DFT results

r2SCAN on r2SCAN+rVV10 geometries predicts that a surface Ir atom (bonded to O and 9 Ir, and to C of the adsorbate; 1.1 Å below the adsorbate-free surface's top heavy atom) beside intact adsorbed Co(CO)3(NO) on Ir(111) with one fcc-bound O atom per four top-layer Ir atoms (2×2 periodicity) (coverage 0.98 per nm²) (remark: partly dissociated, with a bond stretched by over 18%; at best metastable, as a reacted form is lower) has a net Bader charge of the iridium atom in the ground state of 0.29 e and a net Bader charge of the core-ionized iridium atom, core-hole charge included of 0.12 e.